{"formula": "interstitial O solute at the 48.9° asymmetric Σ51 GB, (1 -4 0)/(-10 -2 7), in bcc Mo", "case": "site ranked 89 of 121 from the most stable by a learned potential, 0.81 solute atoms per nm²", "xc": "RPBE", "remark": "not checked against measurements", "ΔE_seg (reference: solute at its most stable site in bulk Mo, negative = favourable) [eV]": -0.91}
{"formula": "P21/c monoclinic ZrO2 with 6.25% Y and 6.25% Gd cation-site substitution and 3.12% compensating O-site vacancies", "case": "stress-free, one quasi-random Zr28Y2Gd2O62 cell", "xc": "HSE06", "remark": "not checked against measurements; 4f levels left out", "calculated energy gap (counting any defect levels) [eV]": 5.16}
{"formula": "a rearranged form of amorphous SiO2 with OH, after adsorbing 4.1 HCl per nm²", "case": "1.45 nm² cell", "xc": "r2SCAN+rVV10", "remark": "a rebuilt layer, which a real surface needn't reach; from a provisional projection; one patch of a glass that a learned potential made", "initial mean ICOHP of intact Si–O backbonds, surface Si later bonded to 1 added Cl [eV]": -8.39, "ICOHP_avg,after of retained Si–O back bonds for surface Si coordinated by 1 added Cl [eV]": -9.06}
{"formula": "Co(CH3C(O)CHC(CH2)O)* on Co/Si-terminated CoSi(100)", "xc": "rev-vdW-DF2", "nearest surface Si distance from adsorbate Co [Å]": 2.18, "shortest adsorbate-surface Co-Co bond length [Å]": 2.55, "nearest surface Si distance from adsorbate C [Å]": 1.99, "nearest surface Co distance from adsorbate C [Å]": 2.13, "length of the longest C-C bond within the adsorbed species [Å]": 1.50, "longest Co–O bond in the adsorbed species [Å]": 1.97}
{"formula": "a-Si3N4 with an areal density of 4.3 per nm² for NH2 and 4.3 per nm² for NH", "case": "MoCl5 adsorbed on a full inhibitor layer of pinacolborane (bound by HBpin + H* → BC6H12O2* + H2; 1.7 per nm²), 1.16 nm² cell, gas at 10 Pa", "xc": "transition-state theory on r2SCAN+rVV10", "remark": "not checked against measurements; one patch of a glass that a learned potential made; the slab has a lower form; with estimated vibrations", "common logarithm of the fraction of sites occupied by the intact molecule at equilibrium at 400 °C, disregarding reactions": -6.6}
{"formula": "amorphous mixed oxide of indium, gallium and zinc in the atomic proportions 2:2:1", "case": "In atom (bonded to 5 O; to 6 O without the defect; 3.29 Å from the defect) at interstitial H (charge -1; as a hydroxyl; nearest metals Ga at 2.4 Å, Zn at 2.4 Å, Ga at 2.6 Å, In at 2.8 Å and Zn at 2.9 Å)", "xc": "r2SCAN", "remark": "such values missed their lab check, which had only other elements; a learned potential made the glass; it may ionize in a larger cell; metals trap two of the electrons, and in HSE06 such forms are almost never as stable as charge +1", "¹¹⁵In quadrupolar coupling constant C_Q [MHz]": 275, "asymmetry parameter of the nuclear quadrupole interaction": 0.52}
{"formula": "amorphous mixed oxide of indium, gallium and zinc in the atomic proportions 4:1:1", "case": "In atom (bonded to 6 O; 3.90 Å from the defect) at an O vacancy holding one H (charge +1; as H on metal; the missing O was bonded to 2 In, 1 Ga and 1 Zn; nearest metals Ga at 2.0 Å, Zn at 2.2 Å, In at 2.4 Å, In at 2.6 Å and In at 2.8 Å)", "xc": "HSE06 on r2SCAN geometries", "remark": "such values missed their lab check, which had only other elements; a learned potential made the glass", "¹¹⁵In quadrupolar coupling constant C_Q [MHz]": 196}
{"formula": "isolated system of one neutral gallium atom and one neutral tantalum atom", "case": "lowest electronic state found, relative to the separate atoms", "xc": "scalar-relativistic r2SCAN", "remark": "not checked against measurements", "interaction energy ΔE_int at 0.8 Å [eV]": 447.4, "interaction energy ΔE_int at 0.9 Å [eV]": 269.7}
{"formula": "H interstitial in amorphous In-Zn-O (In:Zn = 1:3)", "case": "charge -1, as a hydroxyl whose O is bonded to Zn at 2.07 Å, Zn at 2.13 Å, Zn at 2.24 Å, with the next O 2.7 Å from H", "xc": "r2SCAN", "remark": "a learned potential made the glass; this method's wavenumbers just missed their lab check", "O-H stretching frequency in the harmonic approximation [cm-1]": 3183, "bond length d(O-H) [Å]": 0.988, "Bader charge of the hydrogen atom [e]": 0.47}
{"formula": "bare Ru(0001)", "case": "Ga atom (bonded to 3 Cl, and to 3 Ru of the surface) of intact adsorbed GaCl3, coverage 0.99 per nm²", "xc": "PBEsol ΔSCF on r2SCAN+rVV10 geometries", "remark": "its lab check passed, but had no case like this; its calibration, in a metal, may not carry over; at best metastable, as a reacted form is lower", "BE(Ga 2p3/2) relative to the Fermi edge with single-line experimental calibration [eV]": 1117.23}
{"formula": "Cu2O(100) with 5.6 bridging OH/nm² (model of native copper oxide)", "case": "reaction Ru(EtCp)2 → C14H17Ru* + H* (by C-H scission, and then H2O leaves to the gas; Ru(EtCp)2 = bis(ethylcyclopentadienyl)ruthenium) at a full inhibitor layer of acetylacetone (enol) (bound by Hacac + OH* → C5H7O2* + H2O; 2.8 per nm²), 1.43 nm² cell, gas at 10 Pa", "xc": "transition-state theory on optB88-vdW//r2SCAN+rVV10", "remark": "not checked against measurements; the product can fall back, so it assumes a further step that takes 1 s; with estimated vibrations", "base-10 logarithm of the per-site net rate in s⁻¹ at 150 °C, assuming no competing reactions": -31.2, "base-10 logarithm of the per-site net rate in s⁻¹ at 250 °C, assuming no competing reactions": -25.4, "base-10 logarithm of the per-site net rate in s⁻¹ at 350 °C, assuming no competing reactions": -20.9}
{"formula": "zirconium titanium hydride (ZrTi2H4)", "sg": "Fd-3m", "case": "r2SCAN structure", "xc": "LAK + Boltzmann transport with a constant mean free path", "remark": "the same calculation in r2SCAN missed its lab check; its Fermi surface is small, so slight doping could change this greatly", "ordinary RH at 295 K (low-field limit, negative if electron-like) [×10⁻¹⁰ m³/C]": 86.0}
{"formula": "Mg-doped m-Hf0.5Zr0.5O2 (P21/c), 3.12 cat% Mg, with 1.56% compensating O vacancies", "case": "stress-free, one quasi-random Zr16Hf15MgO63 cell", "xc": "r2SCAN+rVV10", "remark": "not checked against measurements", "polycrystalline bulk modulus in the Hill approximation [GPa]": 185, "shear modulus (Voigt–Reuss–Hill average) [GPa]": 95}
{"formula": "tin tantalum sulfide (SnTa3S6)", "sg": "P6_3/mcm", "case": "r2SCAN structure", "xc": "r2SCAN", "areal ballistic conductance for transport normal to the (0001) plane [×10¹⁵ S/m²]": 0.0559, "areal ballistic conductance for transport normal to the (10-10) plane [×10¹⁵ S/m²]": 0.249, "areal ballistic conductance for transport normal to the (11-20) plane [×10¹⁵ S/m²]": 0.250, "areal ballistic conductance for transport normal to the (10-11) plane [×10¹⁵ S/m²]": 0.236}
{"formula": "amorphous mixed oxide of indium, gallium and zinc in the atomic proportions 1:3:6", "case": "H that isn't a hydroxyl's at an O vacancy holding one H (charge 0; with one electron trapped on metals)", "xc": "r2SCAN", "remark": "not checked against measurements; a learned potential made the glass; such forms are almost never the stable ones; some sites may ionize in a larger cell", "average isotropic ¹H hyperfine coupling constant over 14 sites [MHz]": 75, "lowest isotropic hyperfine constant of ¹H across 14 sites [MHz]": 3, "¹H isotropic hyperfine parameter (upper end of the range over 14 sites) [MHz]": 231, "spread (1 s.d.) of the isotropic hyperfine constant a_iso of ¹H among 14 sites [MHz]": 81, "isotropic ¹H hyperfine coupling (mean over the 5 sites where it's bonded to 1 Ga and 1 Zn) [MHz]": 69, "isotropic ¹H hyperfine coupling (mean over the 3 sites where it's bonded to 1 Ga and 2 Zn) [MHz]": 75}
{"formula": "hydroxyl-covered monoclinic HfO2(-111) with OH densities of 2.3 nm⁻² (terminal) and 2.3 nm⁻² (bridging)", "case": "surface Hf atom (bonded to 6 O, and to C of the adsorbate; 1.6 Å below the adsorbate-free surface's top heavy atom) beside intact adsorbed RuCp2, coverage 0.76 per nm²", "xc": "r2SCAN ΔSCF on r2SCAN+rVV10 geometries", "remark": "its lab check passed, but had no case like this; less sure for a transition metal in a compound", "Hf 4f7/2 initial-state shift vs. the substrate line [eV]": 0.24}